Calculated properties

| crystal | space group | case | theory | remark | result |
|---|---|---|---|---|---|
| m-HfO2 | - | substitutional Ru on the Hf site, charge +2, spin 1, about C1 symmetry, nucleus: O with 1 Ru at 2.02 Å and 3 Hf at 2.19 to 2.31 Å, 2.02 Å from the atom with the most spin | hybrid DFT (HSE06) | - | oxygen-17 hyperfine interaction tensor eigenvalue closest to zero -3.43 MHz; intermediate-magnitude principal value of the ¹⁷O hyperfine tensor 6.03 MHz; principal component of A(¹⁷O) with the largest absolute value -11.4 MHz; core contribution to the ¹⁷O Fermi contact term 2.54 MHz |
| amorphous In-Ga-Zn-O (In:Ga:Zn = 2:2:1) | - | O atom (bonded to 2 In and 1 Ga at 1.81 to 2.09 Å), quenched structure 6, no defects | LAK on r2SCAN geometries | such values missed their lab check; a learned potential made the glass | NQCC C_Q for ¹⁷O 4.87 MHz |
| La-doped layered hexagonal AlN (8.33% of cation sites, layers held flat) | - | epitaxial constraint: wurtzite-phase (0001), biaxial strain +1%, single quasirandom configuration, Al44La4N48 | HSE06 on r2SCAN+rVV10 geometries | not checked against measurements | relative energy (wurtzite film = 0) 377.9 meV per formula unit |
| 3C polytype of SiC (F-43m) in which antimony substitutes for 1.56% of the carbon atoms (7.6×10²⁰ dopants per cm³) | - | periodically repeated neutral dopants, lattice constants fixed at the undoped r2SCAN values, no SOC | TASK on r2SCAN geometries | not checked against measurements | dopant-induced shift of the lowest CBM sublevel -0.344 eV; spectral weight (split conduction band edge, lowest level) 32 %; shift of the second-lowest split CBM level upon doping 0.025 eV; spectral weight of the second-lowest level of the split conduction band edge 66 % |
| Cu | #225 | free-standing (111) slab, 3.1 nm thick,, slab of 15 atomic layers, ordered H adlayer (9 atoms/nm²) on the top surface, 300 K, transport along [10-1] | DFT (r2SCAN) | not checked against measurements | width-normalised ballistic conductance for a chemical potential shift of -0.2 eV 32.5 G₀/nm; width-normalised ballistic conductance for a chemical potential shift of -0.1 eV 32.5 G₀/nm; width-normalised ballistic conductance for a chemical potential shift of +0.1 eV 32.1 G₀/nm; width-normalised ballistic conductance for a chemical potential shift of +0.2 eV 32.0 G₀/nm |
| Co(0001) with 4.8 F per nm² on its terrace | - | etch step *CoF + *F → CoF2(g) (the Co is an adatom, and takes F from the terrace), 0.84 nm² cell | transition-state theory on rev-vdW-DF2//r2SCAN+rVV10 | not checked against measurements; the products lie above the transition state | log10(k/s⁻¹) from the start of the reaction path at 25 °C 8.6; log10(k/s⁻¹) from the start of the reaction path at 250 °C 10.6; log10(k/s⁻¹) from the start of the reaction path at 600 °C 11.7 |
| amorphous In-Ga-Zn-O (In:Ga:Zn = 1:3:6) | - | O atom (bonded to 1 Ga and 3 Zn; 3.39 Å from the defect) at interstitial H (charge +1; as a hydroxyl; nearest metals Zn at 2.2 Å, Zn at 2.4 Å, Zn at 2.4 Å, Ga at 2.6 Å and Zn at 2.8 Å) | LAK on r2SCAN geometries | such values missed their lab check; a learned potential made the glass; includes a lasting rearrangement of the glass | NQCC C_Q for ¹⁷O -2.80 MHz |
| reaction Ru(PhEt)* + O* → Ru(cyclo[C(CHCH3)CHCHCHCHCH])* + OH* on Ru(0001) | - | PhEt: ethylbenzene | harmonic transition-state theory on r2SCAN+rVV10//rev-vdW-DF2 | the same calculation in rev-vdW-DF2 missed its lab check on barriers; the barrier may be too low, as DFT didn't follow the whole path | base-10 logarithm of the per-site forward rate constant in s⁻¹ at 200 °C and unit coverages -2.3; base-10 logarithm of the per-site forward rate constant in s⁻¹ at 300 °C and unit coverages 0.4; base-10 logarithm of the per-site forward rate constant in s⁻¹ at 400 °C and unit coverages 2.2; 300 °C reverse rate constant per site at unit coverages, log10(k/s⁻¹) 0.6 |
| pristine W(110) | - | reaction MoOF4 → MoF4* + O* at a full inhibitor layer of acetic acid (bound by AcOH → C2H3O2* + ½ H2; 7.4 per nm²), 1.48 nm² supercell, gas pressure 10 Pa | transition-state theory on r2SCAN+rVV10 | not checked against measurements; each molecule is taken to wait as the bound ion; from a constrained structure, not a true saddle; the adsorbed precursor is ionized, so this holds only at about one per cell; the inhibitors move aside, over an unknown barrier; with estimated vibrations | E_a(from adsorbed state, 400 °C) in the Arrhenius rate law 2.02 eV; lg(A/s⁻¹) for the forward reaction of the adsorbed reactant, T = 400 °C 10.7; log10 of the rate constant from the adsorbed state in s⁻¹ at 400 °C -4.5; log10 of the forward rate per site in s⁻¹ at 400 °C, ignoring the reverse reaction -6.1 |
| amorphous In-Ga-Zn-O (In:Ga:Zn = 1:1:2) | - | O atom (bonded to 3 In and 1 Zn at 2.00 to 2.31 Å), quenched structure 4, no defects | HSE06 on r2SCAN geometries | such values missed their lab check; a learned potential made the glass | NQCC C_Q for ¹⁷O -3.49 MHz |
| β-Si3N4(0001) with 6.0 OH and 6.0 NH per nm², carrying the product of O-H* + MoF6 → O-MoF5* + HF | - | reaction MoF5* + H2 → MoHF4* + HF, 1.50 nm² cell, gas at 10 Pa | transition-state theory on r2SCAN+rVV10 | not checked against measurements; the slab has a lower form | E_a(from adsorbed state, 250 °C) in the Arrhenius rate law 1.36 eV; lg(A/s⁻¹) for the forward reaction of the adsorbed reactant, T = 250 °C 9.9; log10 of the rate constant from the adsorbed state in s⁻¹ at 250 °C -3.2; log10 of the reverse rate constant in s⁻¹ at 250 °C 6.8; activation energy from the local Arrhenius slope for gaseous product desorption at 250 °C 0.58 eV; log10 of the pre-exponential factor for product desorption in s⁻¹ at 250 °C 16.0 |
| amorphous Ga-Zn oxide (Ga:Zn = 1:5) | - | Zn atom (bonded to 4 O at 1.91 to 2.03 Å), defect-free, quenched sample 1 | DFT (r2SCAN) | such values missed their lab check; a learned potential made the glass | ⁶⁷Zn quadrupolar coupling constant C_Q 13.8 MHz; quadrupole asymmetry parameter η 0.57 |
| InGaZnO4 (amorphous) | - | In atom (bonded to 5 O; 3.78 Å from the defect) at an O vacancy (charge 0; the missing O was bonded to 1 In and 2 Zn; nearest metals Zn at 1.9 Å, In at 1.9 Å, Zn at 2.3 Å, Ga at 2.8 Å and Ga at 3.0 Å) | DFT (r2SCAN) | such values missed their lab check, which had only other elements; a learned potential made the glass | ¹¹⁵In nuclear quadrupole coupling constant (C_Q) 215 MHz; quadrupole asymmetry parameter η 0.62 |
| diamond-cubic Ge | Fd-3m | N on Ge's site next to interstitial F, at the measured lattice, charge 0 | DFT (r2SCAN) | such values missed their lab check; one k-point can split like atoms by about 0.3 eV | initial-state Ge 2p core-level binding energy shift relative to the pristine crystal for an atom 4.9 Å from the defect center -0.10 eV |
| aqueous conversion of [Mg(OH)2(H2O)4] (distorted octahedral, singlet) to [Mg(OH)2(H2O)2] (tetrahedral, singlet) | - | balanced with H2O(l) | LC-ωPBE-D3(BJ)/SMD//B3LYP-D4 with no outer waters | not checked against measurements | ΔG°(25 °C) -20.5 kJ mol⁻¹ |
| In4AsP3 | P-43m | interstitial Na, an ordered alloy | HSE06 + a hydrogenic model with r2SCAN's band mass | a lower state may be missing; this method missed its lab check | (0/+) donor level above the valence band 1.15 eV; (0/+) donor level below the conduction band 0.00 eV |
| Si(001)-(2×1) with all other surface sites capped by H | - | reaction SiH3Cl(g) → SiH3* + Cl* (dissociative adsorption) at neighbouring atoms of two dimers in one row (bare Ge and bare Ge), lateral cell area of 2.36 nm² | RPBE//r2SCAN+rVV10 | r2SCAN+rVV10 missed its lab check on barriers | activation barrier relative to the adsorbed state 0.17 eV; energy of the transition state above the separated reactants 0.23 eV; activation energy for the back reaction 1.56 eV; ΔE‡_overall, largest rise from any state to a subsequent one 0.23 eV |
| gaseous CH3CH(CH2)NH2 | - | - | ωB97M-V//ωB97X-D3(BJ) | not checked against measurements | adiabatic electron affinity 0.29 eV |
| the gas-phase dissociative ionization e⁻ + InBr3(C2H4) → InBr3 + C2H4⁺ + 2 e⁻ | - | - | r2SCAN-D4//ωB97X-D3(BJ) | not checked against measurements | reaction threshold energy from thermochemistry at 0 K 10.69 eV |
| fcc Ir(111) / Si-terminated fluorite NiSi2(111) junction | - | bottom layer named first, 13:7 surface-cell coincidence, residual strain ≤ 1.4%, close-packed rows at 5° to those of the preceding crystal | DFT (r2SCAN) | an idealized interface | Q_Bader/A of the lower Ir -5.8 e/nm²; upper-NiSi2 net Bader charge per unit area 5.8 e/nm² |
| Si(110) with a single hydrogen atom chemisorbed on each first-layer silicon atom | - | etch step (*Si)(*SiH)2SiH + HF(g) + H2O(g) → (*Si)(*SiH)SiHF + *SiH2 + H2O(g) (HF breaking the Si-Si chain bond, with H2O as the proton's relay), 1.25 nm² slab model | transition-state theory on r2SCAN+rVV10 | this method missed its lab check on barriers; a lower path may exist | log₁₀ of the surface reaction rate constant k (s⁻¹) from the adsorbed state at 25 °C -20.9; log₁₀ of the surface reaction rate constant k (s⁻¹) from the adsorbed state at 250 °C -7.5; log₁₀ of the surface reaction rate constant k (s⁻¹) from the adsorbed state at 600 °C -0.5 |
| fluorinated β-Ga2O3 (010) surface with an F coverage of 11.6 nm⁻² | - | reaction Ga* + 3 F* + CH4(g) → Ga vacancy + GaF2(CH3)(g) + HF(g) at a top Ga atom (originally bonded to 3 F and 2 O), A = 1.37 nm² per surface cell | RPBE//r2SCAN+rVV10 | r2SCAN+rVV10 missed its lab check on which materials etch; the surface is metastable, as it has a lower form | overall reaction energy, normalized per atom removed 2.71 eV |
| reaction SiN(CH3)2* → N(CH3)2* + Si* on Si-terminated ZrSi2(021) (axes c < a < b) | - | - | r2SCAN+rVV10//rev-vdW-DF2 | not checked against measurements | energy of reaction with all species adsorbed separately -0.39 eV |
| gas-phase dissociation SeO(OH)2⁻ (in loosely held pieces) → SeO(OH) + OH⁻ | - | - | ωB97M-V//ωB97X-D3(BJ) | not checked against measurements | dissociation energy (T = 0 K) 2.93 eV |